With DFT-HSE06, we obtain for v_C–v_C in carbon [Fd-3m] (charge 0, spin 1, about C2 symmetry, nucleus: C with 3 C at 1.49 to 1.51 Å, 2.73 Å from the atom with the most spin, mean of 2 alike) (remark: the ground state is unsure; may be spin-contaminated) a principal ¹³C hyperfine coupling constant of smallest magnitude of 73.3 MHz, a principal ¹³C hyperfine coupling constant of intermediate magnitude of 73.7 MHz, a ¹³C hyperfine tensor eigenvalue with the largest absolute value of 158 MHz and a core spin-polarisation contribution to the ¹³C Fermi contact term of -32.1 MHz.

Calculations on the gas-phase ion-pair formation e⁻ + Pt(PF3)3 → Pt(PF3)2⁺ + PF3⁻ + e⁻ with PBE0-D3(BJ)//ωB97X-D3(BJ) (remark: not checked against measurements) yield a thermochemical threshold E_th(0 K) of 10.18 eV.

Calculations on yttrium iridium silicide (YIr2Si2) [P4/nmm] (r2SCAN-relaxed structure) with HSE06 + Boltzmann transport with a constant mean free path (remark: the same calculation in r2SCAN missed its lab check; so anisotropic that a polycrystal's value can lie far from the mean) yield an apparent carrier density 1/(e·abs(⟨R_H⟩)) at 295 K of 3.64 ×10²² cm⁻³ and a Hall mobility μ_H at 295 K per nanometer of mean free path of 1.06 cm² V⁻¹ s⁻¹.

Calculations on Mo(CO)6 adsorbed on a full inhibitor layer of pivalic acid (bound by tBuCOOH + OH* → C5H9O2* + H2O; 2.8 per nm²) on amorphous SiO2 with 4.1×10¹⁴ OH/cm² (1.45 nm² supercell) with r2SCAN+rVV10 (remark: not checked against measurements; one patch of a glass that a learned potential made; the slab has a lower form) yield a molecular adsorption energy (negative if bound) of -0.55 eV.

With RPBE//rev-vdW-DF2, we obtain for *SiCl3 → *SiCl2 + *Cl over Mo(111) (remark: not checked against measurements) a reaction energy with each species adsorbed separately of -0.62 eV.

With PBE0-D3(BJ)//ωB97X-D3(BJ), we obtain for the reaction of HfI4 with HCl to form HfClI3 and HI in the gas phase (remark: the same calculation in ωB97M-V missed its lab check on transition metals' reaction enthalpies) a 298 K reaction enthalpy of -12.2 kJ mol⁻¹.

With DFT-HSE06, we obtain for V_O in a-In-Ga-Zn-O (In:Ga:Zn = 5:1:6) (mean over sites, Fermi level at the conduction band minimum, against ½O2) (remark: a learned potential made the glass; not checked against measurements) an E_f (q = +2) of 2.74 eV.

Calculations on a free pair of neutral neon and mercury atoms (interaction energy as a fraction of the bare internuclear repulsion, lowest state identified) with scalar-relativistic r2SCAN (remark: not checked against measurements) yield an interatomic screening function at 0.25 Å separation of 0.167, an interatomic screening function at 0.3 Å separation of 0.129, an interatomic screening function at 0.35 Å separation of 0.101, an interatomic screening function at 0.4 Å separation of 0.0809, an interatomic screening function at 0.45 Å separation of 0.0655 and an interatomic screening function at 0.5 Å separation of 0.0532.

With PBE0-D3(BJ)/SMD//B3LYP-D4, we obtain for the wet-etch step in which aqueous F⁻ breaks the Si-O bond of the SiO2 cluster model Si(OH)3-OSiH3 (no further explicit waters, etchant at 1 mol/L, associative path) (remark: this method missed its lab check; the change with temperature is unreliable; with so few waters the separated reactants lie too high, so the etchant seems too reactive) a base-10 logarithm of the per-bond Eyring rate in s⁻¹ at 80 °C and an etchant concentration of 1 mol L⁻¹ of 7.3.

Calculations on the reaction CHCHCCHC* → CCHCCHC* + H* on Rh(111) with RPBE//rev-vdW-DF2 yield an activation energy from the adsorbed reactant of 0.84 eV.

With HSE06 ΔSCF on r2SCAN+rVV10 geometries, we obtain for a surface Zr atom (bonded to H and 6 O; 0.8 Å below the adsorbate-free surface's top heavy atom) beside reacted SiH4 (split into SiH3 (on O) and H (on Zr)) on bare monoclinic ZrO2(-111) (coverage 0.75 per nm²) (remark: its lab check passed, but had no case like this; its calibration, in a metal, may not carry over; other products may be lower; less sure for a transition metal in a compound) an E_B(Zr 3d5/2) (adsorbate-free surface E_vac = 0, calibrated to one experimental line) of 186.15 eV.

Calculations on the aqueous oxidation of the Si-Si bond of Si(OH)-Si at a corner of a ten-atom cage cut from silicon and capped with H, as on a (111) face (a cluster model of silicon) by H2O2 (with 3 extra water molecules treated explicitly, 1 mol L⁻¹ etchant, oxidation via a multistep mechanism) with PBE0-D3(BJ)/SMD//B3LYP-D4 (remark: this method missed its lab check) yield an effective activation Gibbs energy at 25 °C (maximum rise above the lowest preceding minimum, reactants included) of 88.4 kJ mol⁻¹ and a base-10 logarithm of the per-bond Eyring rate in s⁻¹ at 25 °C and an etchant concentration of 1 mol L⁻¹ of -2.7.

Calculations on monoclinic (P21/c) ZrO2 with Y on 12.5% of the cation sites and compensating vacancies on 3.12% of the O sites, with the dopants clustered on neighbouring sites (fully relaxed Zr28Y4O62 supercell) with DFT-r2SCAN (remark: not checked against measurements; the polar phase is strongly distorted) yield a ΔE relative to the polar Pca2_1 phase of -31.4 meV per formula unit.

With r2SCAN+rVV10, we obtain for the reaction SiH3Cl(g) → SiH3* + Cl* (dissociative adsorption; SiH3 goes to the C atom and Cl to the Si atom) at two bonded surface atoms (bare Si and bare C) on 4H-SiC(11-20) with H on all other sites (1.07 nm² surface cell) a zero-point energy correction to the adsorption energy before reaction of 0.05 eV and a zero-point vibrational energy (ZPVE) correction to the reaction energy of the product relative to the separated reactants of 0.11 eV.

Calculations on a v_Ga center in gallium arsenide (charge -2, spin 1/2, about C3v symmetry, nucleus: Ga with 4 As at 2.43 to 2.48 Å, 4.61 Å from the atom with the most spin, mean of 6 alike) with DFT-HSE06 (remark: sensitive to the k-mesh; rough, as it's sensitive to the k-mesh; the isotropic part lacks core polarization) yield a ⁶⁹Ga principal hyperfine coupling constant (smallest in magnitude) of -8.12 MHz, an intermediate-magnitude principal value of the ⁶⁹Ga hyperfine tensor of -8.47 MHz and a largest-magnitude principal value of the ⁶⁹Ga hyperfine tensor of -8.85 MHz.

Calculations on an O atom (bonded to 1 In, 1 Ga and 2 Zn at 1.97 to 2.21 Å) in am-InGaZnO4 (melt-quench model no. 6, without defects) with r2SCAN with semicore states (remark: such values missed their lab check; a learned potential made the glass) yield a C_Q(¹⁷O) of 1.45 MHz.